First-principles data

| Formula | System | Method | Remark | Binding energy E_b of the nitrogen 1s level with respect to the vacuum level of the surface without adsorbates (calibrated to one measured line) [eV] |
|---|---|---|---|---|
| amorphous SiO2 with 4.1 F per nm² | N atom (bonded to C and Mo; one of 2 alike) of intact adsorbed Mo(NtBu)2(NMe2)2, coverage 0.69 per nm² | r2SCAN ΔSCF on r2SCAN+rVV10 geometries | its lab check passed, but had no case like this; one small patch, and a learned potential made the glass; the surface is metastable, as it has a lower form | 403.16 |